Within optB88-vdW, a (010)-oriented Pt₂GeSi surface (space group P2₁/m) (3.6 Å thick film) (remark: doubtful: it includes the strain energy of another functional's geometry) is found to have a surface formation energy of 0.93 J m⁻².
β-TaNO (space group P2₁/c) was studied in HSE06@PBE, where its theoretical energy band gap equals 3.31 eV. In the lab, it shows a band gap of 2.29 eV.
Within r2SCAN+SOC, a neutral Mo vacancy (V_Mo) in W₂MoN₃ (space group P-6m2) (24-atom supercell at +2% (0001) epitaxial strain) is found to have an average DOS within approximately ±0.4 eV of the Fermi level of 0.438 states/eV per atom.
Within DFT (r2SCAN), GeSn₄SiN₈ (space group Pm) (remark: doubtful) is found to have a harmonic mean of the directional hole effective masses of 6.425 m_0.
A two-dimensional crystal of W₂Mo₂Se₆TeS was studied in optB86b-vdW (remark: doubtful: it includes the strain energy of another functional's geometry), where its formation energy per atom equals -0.53 eV atom⁻¹.
A neutral C antisite on the Si site (C_Si) (3-fold site) in Si₂CGe (space group P3m1) (36-site supercell, all Δμ = 0 relative to the elemental phases) was studied in PET-OMAD-S (machine-learned potential), where its formation energy E_f equals 4.64 eV.
Within DFT-PBE, a neutral Ti self-interstitial (Tiᵢ) in barium titanium sulfide (BaTiS₃) (space group Pm) (30-site supercell, all Δμ = 0 relative to the elemental phases) is found to have a formation energy E_f of -0.34 eV.
A neutral N vacancy (V_N) (site 4 of 8) in SiGe₅N₈ (space group Pm) (supercell size: 28 atoms) was studied in DFT-PBE (remark: doubtful), where its total spin magnetic moment of the cell equals 0.279 μ_B and its largest single-site spin moment (m_max) equals 0.072 μ_B.
A (100) thin film of AlSnN₂Br (thickness t ≈ 7 Å (ordered-cell indices), I substitution at the outermost Br sites) was studied in DFT-PBEsol, where its theoretical energy band gap equals 0.00 eV.
Within DFT (LDA), Ta₅Nb₃C₂N₂ (space group Pm) is found to have an average DOS within approximately ±0.4 eV of the Fermi level of 0.388 states/eV per atom.
ScInGa₂O₆ (space group R3) was studied in DFT (r2SCAN) (remark: doubtful), where its harmonic mean of the directional hole effective masses equals 1.954 m_0.
a (11-20)-oriented RhCo surface (space group R-3m) (9.1 Å thick film) was studied in MACE-MPA-0 (machine-learned potential), where its surface formation energy equals 2.31 J m⁻².
Within DFT-PBE, a (10-10)-oriented NiAs-type vanadium phosphide surface (5.4 Å thick film) is found to have a vacuum work function of 4.82 eV.
Mg₃ZnSn₂Si₂O₁₂ (space group R3) was studied in MACE-MPA-0+D3(BJ) (machine-learned potential), where its θD^el equals 594.5 K.
GaAlSbAs (space group R3m) was studied in DFT-PBE, where its volume per atom equals 26.8 Å3/atom.
chalcopyrite copper indium diselenide was studied in DFT-PBEsol, where its lattice parameter a equals 5.767 Å, its unit-cell edge length c equals 11.61 Å, its calculated density equals 5.785 g/cc, its mean NN distance equals 2.452 Å and its shortest interatomic distance equals 2.396 Å. In the lab, it shows a = 5.785, c = 11.56 Å (chalcopyrite, 298 K) and a density of 5.77 g/cm³ (chalcopyrite).